When Ca2Ni4Ge3As (P4mm) is calculated with r2SCAN, the permittivity at 633 nm (ε1) is 0.58 and the permittivity at 633 nm (ε2) is 8.8. We ran r2SCAN+rVV10 on RbHgAsCl6 (P312) and found that its field gradient Vzz (Rb) is -2.03 ×10²¹ V/m², its field gradient's asymmetry (Rb) is 0.00, its quadrupole coupling size (Rb) is 6.56 MHz, its highest NQR line (Rb) is 3.28 MHz, its field gradient Vzz (As) is 0.107 ×10²¹ V/m² and its field gradient's asymmetry (As) is 0.00. When Ra2ZrSe4 (I4/mmm) is calculated with r2SCAN+rVV10, the energy above hull is 0.0 meV/atom, the cohesive energy is 4.90 eV/atom, the density is 6.29 g/cm³ and the formation energy with spin-orbit coupling is -2.016 eV/atom. We ran r2SCAN+rVV10 on samarium tritelluride (SmTe3) (Cmcm) and found that its bulk modulus is 46 GPa. When SrAu2In2 (I4/mmm) is calculated with r2SCAN, the bulk modulus is 68 GPa. When CoRhGe (P4/nmm) is calculated with r2SCAN, the states at the Fermi level is 0.34 per eV per atom. When Ti2VZn (P4/mmm) is calculated with r2SCAN, the unscreened plasma energy of free electrons is 1.98 eV, the least unscreened plasma energy over polarisations is 1.67 eV, the lowest plasmon is 16.33 eV, the sunlight absorbed by an opaque piece is 46 %, the daylight through a 10 nm film is 24 % and the width of hyperbolic range is 0.00 eV. We ran r2SCAN on Sc2Cr4Ge3C3 (C2/c) and found that its resistivity times mean free path along worst axis is 88.2 ×10⁻¹⁶ Ω m². When K2Li3I5 (C2/m) is calculated with r2SCAN+rVV10, the mean Bader basin volume (K) is 22.6 Å³, the mean Bader basin volume (Li) is 4.2 Å³ and the mean Bader basin volume (I) is 55.7 Å³. We ran r2SCAN on Rh2Pd3Pt2 (P-1) and found that its field gradient Vzz (Rh) is -0.93 ×10²¹ V/m² and its field gradient's asymmetry (Rh) is 0.62. When cadmium tetrabromoaluminate (CdAl2Br8) (C2/m) is calculated with r2SCAN+rVV10, the field gradient Vzz (Cd) is 2.98 ×10²¹ V/m², the field gradient's asymmetry (Cd) is 0.93, the field gradient Vzz (Al) is -1.38 ×10²¹ V/m², the field gradient's asymmetry (Al) is 0.48, the quadrupole coupling size (Al) is 4.90 MHz and the highest NQR line (Al) is 1.41 MHz. We ran r2SCAN on Nb4W3Mo4 (C2/m) and found that its plasma frequency is 6.86 eV, its rms Fermi velocity is 8.06 ×10⁵ m/s, its resistivity times mean free path is 8.92 ×10⁻¹⁶ Ω m², its lowest plasma frequency is 6.51 eV, its highest plasma frequency is 7.45 eV and its resistivity times mean free path along best axis is 7.47 ×10⁻¹⁶ Ω m². We ran r2SCAN on LaMg2Ir2 (I4/mmm) and found that its states at the Fermi level per eV per atom of its element (La 5d) is 0.23, its states at the Fermi level per eV per atom of its element (La 4f) is 0.029 and its states at the Fermi level per eV per atom of its element (Ir 5d) is 0.49. We ran r2SCAN on Pd3Ag6Au2 (P-1) and found that its states at Fermi level with spin-orbit coupling is 0.26 per eV per atom. We ran r2SCAN on V12Sn3Ge (Pmmm) and found that its electrons per atom (filled shells, V 3d) is 4.0, its band centre from the Fermi level (filled shells, V 3d) is -1.49 eV, its electrons per atom (filled shells, Sn 5s) is 1.3, its band centre from the Fermi level (filled shells, Sn 5s) is -8.64 eV, its electrons per atom (filled shells, Sn 5p) is 3.3 and its band centre from the Fermi level (filled shells, Sn 5p) is -3.47 eV. We ran r2SCAN on Ti2Pd2In (P4/mbm) and found that its interband ε2 (3 eV) is 10 and its interband ε2 (5 eV) is 11.